{"formula": "rhombohedral NbSTe", "sg": "R3m, #160", "case": "sheet, thickness 1 layer", "xc": "PET-OMAD-S (machine-learned potential)", "remark": "doubtful: it includes the strain energy of another functional's geometry", "formation energy from the elements [eV per atom]": -0.7}
{"formula": "monoclinic NaBiZr2O6", "sg": "C2/m, #12", "xc": "TPSS", "remark": "doubtful: it includes the strain energy of another functional's geometry", "formation energy from the elements [eV per atom]": -2.5}
{"formula": "orthorhombic SrCaSn", "sg": "Pnma, #62", "xc": "PBE", "remark": "doubtful: it includes the strain energy of another functional's geometry", "formation energy from the elements [eV per atom]": -0.7}
{"formula": "hexagonal perovskite RbNiCl3", "xc": "LDA", "remark": "not the ground state; doubtful: it includes the strain energy of another functional's geometry", "formation energy from the elements [eV per atom]": -1.3}
{"formula": "Ce2O2Te", "sg": "I4/mmm", "xc": "MACE-MPA-0 (machine-learned potential)", "formation energy from the elements [eV per atom]": -2.9}
{"formula": "monoclinic YBi2SbS6", "sg": "Cm, #8", "case": "sheet, thickness 1 layer", "xc": "PET-OMAD-S+D3(BJ) (machine-learned potential)", "formation energy from the elements [eV per atom]": -0.8}
{"formula": "TiMo3Ge8", "sg": "Pm", "xc": "PET-MAD-S 1.6 (machine-learned potential)", "formation energy from the elements [eV per atom]": -0.2}
{"formula": "tetragonal BaPbZr2O6", "sg": "P4/mmm, #123", "xc": "r2SCAN", "remark": "doubtful", "formation energy from the elements [eV per atom]": -3.1}
{"formula": "triclinic Al5GaAs4Sb2", "sg": "P1, #1", "xc": "PET-OMat-S+D3(BJ) (machine-learned potential)", "formation energy from the elements [eV per atom]": -0.3}
{"formula": "Sn3SiGe4", "sg": "R3", "xc": "LDA", "remark": "doubtful: it includes the strain energy of another functional's geometry", "formation energy from the elements [eV per atom]": 0.2}
{"formula": "hexagonal VMoN2", "sg": "P-6m2, #187", "xc": "PET-MAD-S 1.6 (machine-learned potential)", "formation energy from the elements [eV per atom]": -0.9}
{"formula": "orthorhombic W2MoSi6", "sg": "C222, #21", "xc": "PET-OMAD-S (machine-learned potential)", "formation energy from the elements [eV per atom]": -0.5}
{"formula": "rhombohedral B2O3", "sg": "R-3c, #167", "measured": "B2O3 (α (hexagonal), P3121): formation enthalpy -1272.8 kJ/mol, or -2.6383 eV/atom (single crystal)", "xc": "LDA", "remark": "doubtful: it includes the strain energy of another functional's geometry", "formation energy from the elements [eV per atom]": -2.6}
{"formula": "Al2In2GaAs2Sb3", "sg": "Pm", "xc": "PET-MAD-S 1.6 (machine-learned potential)", "formation energy from the elements [eV per atom]": -0.3}
{"formula": "rhombohedral Al4C2Si", "sg": "R-3m, #166", "xc": "r2SCAN", "remark": "doubtful: it includes the strain energy of another functional's geometry", "formation energy from the elements [eV per atom]": -0.1}
{"formula": "monoclinic ScInGaAlN4", "sg": "P2/m, #10", "xc": "PBE", "formation energy from the elements [eV per atom]": -0.6}
{"formula": "orthorhombic HfTa2ZrNbC5", "sg": "Imm2, #44", "xc": "PBEsol", "formation energy from the elements [eV per atom]": -0.8}
{"formula": "rhombohedral Bi2AlGaO6", "sg": "R3, #146", "xc": "WC", "remark": "doubtful: it includes the strain energy of another functional's geometry", "formation energy from the elements [eV per atom]": -1.9}
{"formula": "orthorhombic ZrTiSi4", "sg": "F222, #22", "xc": "optB88-vdW", "remark": "doubtful: it includes the strain energy of another functional's geometry", "formation energy from the elements [eV per atom]": -0.4}
{"formula": "cubic Zr4GeC3", "sg": "P-43m, #215", "xc": "PET-MAD-S 1.6 (machine-learned potential)", "formation energy from the elements [eV per atom]": -0.2}
{"formula": "orthorhombic Ti3CoPd2Ge3", "sg": "Amm2, #38", "xc": "SevenNet-l3i5 (machine-learned potential)", "formation energy from the elements [eV per atom]": -0.7}
{"formula": "WMoN2", "sg": "P3m1", "xc": "PET-OMat-S (machine-learned potential)", "formation energy from the elements [eV per atom]": -0.2}
{"formula": "trigonal PtNi3GeSi", "sg": "P3m1, #156", "xc": "PBEsol", "formation energy from the elements [eV per atom]": -0.4}
{"formula": "trigonal Ga2BAl3N6", "sg": "P31m, #157", "xc": "r2SCAN", "formation energy from the elements [eV per atom]": -1.2}
{"formula": "rhombohedral Ru4Te5Se3", "sg": "R3, #146", "xc": "PBEsol", "formation energy from the elements [eV per atom]": -0.4}
{"formula": "orthorhombic HfSiO4", "sg": "Cmmm, #65", "measured": "HfSiO4 (hafnon (zircon structure), I41/amd): formation enthalpy -2050.6 kJ/mol (298 K, drop solution calorimetry)", "xc": "PBEsol", "remark": "doubtful: it includes the strain energy of another functional's geometry", "formation energy from the elements [eV per atom]": -3.0}
{"formula": "ZrTiP2Cl2", "sg": "Pm", "case": "sheet, 1 layer", "xc": "rVV10", "formation energy from the elements [eV per atom]": -1.1}
{"formula": "orthorhombic Nb2GeSe", "sg": "Imm2, #44", "xc": "PBE", "formation energy from the elements [eV per atom]": -0.5}
{"formula": "tetragonal Th2Ga", "sg": "I4/mcm, #140", "xc": "r2SCAN+D4", "formation energy from the elements [eV per atom]": -0.4}
{"formula": "K3B2Nb3O12", "sg": "P-62m", "xc": "MACE-MPA-0 (machine-learned potential)", "formation energy from the elements [eV per atom]": -2.6}
{"formula": "beta-Sn3N4", "sg": "P63/m", "xc": "rev-vdW-DF2", "remark": "doubtful: it includes the strain energy of another functional's geometry", "formation energy from the elements [eV per atom]": 0.3}
{"formula": "rhombohedral Hf2Ti2NbN5", "sg": "R3m, #160", "xc": "PET-OMat-S (machine-learned potential)", "formation energy from the elements [eV per atom]": -1.6}